compound; symmetry; case; functional; remark; calculated Eg [eV]; experiment
trigonal PbCdTe2; P3m1; at 0.5 GPa; hybrid DFT (HSE06); -; 0.95; -
ScAlO3; R3; -; hybrid DFT (HSE06); -; 6.34; -
trigonal HfSnS4; P-3m1; +2.4% biaxial strain in the (0001) plane; PBE0; -; 2.38; -
tetragonal In2PAs; P-4m2; +1% biaxial strain in the (100) plane; PBE+SOC; doubtful: so small a gap may close between the k-points; 0.09; -
rhombohedral SiGe; R-3m; -; HSE06@PBE; -; 0.97; Si0.5Ge0.5 (alloy, amorphous): optical gap 1.45 eV (film, hydrogenated a-Si,Ge:H, about 50 at.% Ge, glow discharge, Tauc plot)
Ni3Cd3AlAs; Pmm2; -; DFT (LDA); -; 0.00; -
MnFe; P4/mmm; -3% biaxial strain in the (100) plane; DFT (r2SCAN); doubtful; 0.00; -
tetragonal RuFeZn2; P4/mmm; at 6 GPa; DFT-PBE; -; 0.00; -
Zn5Ge3O8; Cm; on the lattice of Sn5Ge3O8; rVV10; -; 0.00; -
trigonal zirconium disulphide; P-3m1; at 3 GPa; hybrid DFT (HSE06); -; 1.00; ZrS2 (P-3m1) at ambient pressure: band gap 1.7 eV
monoclinic SnGe4SiN8; C2/m; +2.4% biaxial strain in the (010) plane; HSE06@PBE; -; 1.75; -
orthorhombic AsTaO4; Cmmm; -; HSE06@PBE; -; 1.85; -